monoclinic WBaS₄ (P2₁/c)
functional: r2SCAN+rVV10
elastic modulus c46: -3.9 GPa

orthorhombic NiCa₂Ge₃ (Pmm2)
functional: r²SCAN
elastic modulus c44: 24.1 GPa
elastic modulus c55: 52.1 GPa
elastic modulus c66: 32.6 GPa

tetragonal In₂SbSe (P4/mmm)
functional: r2SCAN+rVV10
elastic modulus c11: 99.3 GPa
elastic modulus c12: 54.6 GPa
elastic modulus c13: 28.6 GPa
elastic modulus c33: 133 GPa
elastic modulus c44: 27.1 GPa
elastic modulus c66: 44.2 GPa

Cs2Ag2Ni(SCN)6·2H2O (P21/c)
functional: r2SCAN+rVV10
elastic modulus c44: 9.4 GPa
elastic modulus c55: 6.7 GPa
elastic modulus c66: 5.7 GPa
elastic modulus c15: -2.3 GPa
elastic modulus c25: -1.2 GPa
elastic modulus c35: -4.5 GPa

monoclinic BeZnSe₂ (Cm)
functional: r²SCAN
elastic modulus c44: 47.8 GPa
elastic modulus c55: 42.5 GPa
elastic modulus c66: 31.8 GPa
elastic modulus c15: 4.0 GPa
elastic modulus c25: 9.6 GPa
elastic modulus c35: -14.4 GPa

orthorhombic GaNaBr₄ (Pnma)
functional: r2SCAN+rVV10
elastic modulus c11: 23.6 GPa
elastic modulus c12: 7.0 GPa
elastic modulus c13: 9.2 GPa
elastic modulus c22: 25.7 GPa
elastic modulus c23: 5.9 GPa
elastic modulus c33: 17.8 GPa

monoclinic ZrCrCuS₄ (P2/m)
functional: r²SCAN
elastic modulus c46: 13.2 GPa

triclinic C₁₃H₁₀Cl₂O₃S (P-1)
functional: r2SCAN+rVV10
elastic modulus c11: 21.2 GPa
elastic modulus c12: 8.5 GPa
elastic modulus c13: 10.2 GPa
elastic modulus c22: 23.1 GPa
elastic modulus c23: 9.2 GPa
elastic modulus c33: 15.3 GPa

V2CS (P63/mmc)
functional: r²SCAN
elastic modulus c11: 281 GPa
elastic modulus c12: 70.4 GPa
elastic modulus c13: 125 GPa
elastic modulus c33: 312 GPa
elastic modulus c44: 131 GPa

monoclinic VNbO₄ (P2/c)
functional: r2SCAN+U
elastic modulus c46: 20.5 GPa

CoNb2O6 (Pbcn)
functional: r2SCAN+U
elastic modulus c44: 73.4 GPa
elastic modulus c55: 88.8 GPa
elastic modulus c66: 67.7 GPa

orthorhombic Al₂CuY (Cmcm)
functional: r²SCAN
elastic modulus c44: 66.2 GPa
elastic modulus c55: 58.0 GPa
elastic modulus c66: 57.3 GPa

monoclinic Be₂Si₂AsP₃ (C2)
functional: r²SCAN
elastic modulus c46: 0.5 GPa

orthorhombic La₃O₂F₅ (Pnma)
functional: r²SCAN
elastic modulus c44: 23.4 GPa
elastic modulus c55: 43.7 GPa
elastic modulus c66: 36.0 GPa

monoclinic Mn₄Na₃Te₆ (C2/m)
functional: r2SCAN+rVV10
elastic modulus c11: 34.2 GPa
elastic modulus c12: 12.1 GPa
elastic modulus c13: 16.6 GPa
elastic modulus c22: 33.1 GPa
elastic modulus c23: 16.9 GPa
elastic modulus c33: 39.6 GPa

cubic ZnNiHfMg (F-43m)
functional: r²SCAN
elastic modulus c11: 161 GPa
elastic modulus c12: 93.4 GPa
elastic modulus c44: 74.6 GPa